BEEF-vdW on rev-vdW-DF2 geometries run on bare Cu(111) surface, ordered monolayer of the thiol C11H24S (R-SH → RS* + ½ H2, R = undecyl), 3.64 molecules/nm², 1 per cell (remark: not checked against measurements) finished: bare-substrate work function = 4.99 eV